When Fr2NaEuI6 (Fm-3m) is calculated with r2SCAN+rVV10, the average Bader volume of Fr is 49.3 Å³, the average Bader volume of Na is 9.2 Å³, the average Bader volume of Eu is 19.2 Å³ and the average Bader volume of I is 54.8 Å³.
When ordered Ta0.25Nb0.75V2 (P3m1) is calculated with DFT-r2SCAN, the DOS at EF with SOC is 0.85 per eV per atom and the cohesive energy with SOC is 5.38 eV per atom.
We ran DFT-r2SCAN on Ca2AlTaO6 (I4/m) and found that its calculated Eg^dir is 4.58 eV and its calculated band-gap energy (incl. SOC) is 4.43 eV.
When Rh6Mg5As (Immm) is calculated with DFT-r2SCAN, the Rh 4d partial density of states at the Fermi level per eV per Rh atom is 0.40, the As 4s partial density of states at the Fermi level per eV per As atom is 0.021 and the As 4p partial density of states at the Fermi level per eV per As atom is 0.20.
We ran r2SCAN+rVV10 shifted to the HSE06 gap on PtPb2Br8 (C2/m) and found that its long-wavelength refractive index is 2.33, its ion-clamped dielectric constant is 5.43, its index of refraction at 589 nm is 2.58, its long-wavelength birefringence is 0.097, its 589 nm birefringence is 0.215 and its photon energy at which the direct absorption coefficient reaches 1 μm⁻¹ is 2.35 eV.
We ran DFT-r2SCAN on Hf2FePt (P4/mmm) and found that its real relative permittivity (n² − k²) at 633 nm is 2.5 and its imaginary part of the dielectric function at 633 nm is 17.
We ran r2SCAN+rVV10 on ZrNp2K3S6 (C2/m) and found that its ⟨q_Bader⟩(K) is 0.79 e, its ⟨q_Bader⟩(Np) is 1.83 e, its ⟨q_Bader⟩(Zr) is 2.01 e and its ⟨q_Bader⟩(S) is -1.34 e.
When Zn4Pt3PdLa2 (P-4m2) is calculated with DFT-r2SCAN, the imaginary part of the dielectric constant due to interband transitions at 0.5 eV is 83, the imaginary part of the dielectric constant due to interband transitions at 0.75 eV is 65, the imaginary part of the dielectric constant due to interband transitions at 1 eV is 39, the imaginary part of the dielectric constant due to interband transitions at 1.25 eV is 26, the imaginary part of the dielectric constant due to interband transitions at 1.5 eV is 20 and the imaginary part of the dielectric constant due to interband transitions at 2 eV is 12.